Calculated properties

PBEsol Born charges predicts that the cell's unreacted Si-H bonds (5, held in place) around the step Si-H* + Si(nPr)Cl3 → Si-Si(nPr)Cl2* + HCl on hydrogen-terminated silicon (100)-(2×1) with one hydrogen atom at each end of every dimer (cell area 1.2 nm²) (remark: not checked against measurements; the product may have lower forms; rough, from few k-points) has a total IR absorption intensity of these bonds' stretches in the step's product state (E-field along the surface normal) of 40 km/mol.

PBEsol Born charges gives the cell's unreacted O-H bonds (5, held in place) around the step O-H* + Ru(EtCp)(dmpd) → O-Ru(EtCp)* + Hdmpd (dmpd = 2,4-dimethylpentadienyl) on α-cristobalite SiO2(101) with 4.9 single silanols per nm² (1.6 nm² cell) (remark: not checked against measurements; the product may have lower forms; rough, from few k-points) a total IR absorption intensity of these bonds' stretches in the step's product state (E-field along the surface normal) of 22 km/mol.